Computed values

r²SCAN run on Ca₃InP₃ (calcium indium phosphide) (Pnma) finished: electronic part of the relative permittivity at the r²SCAN level = 8.26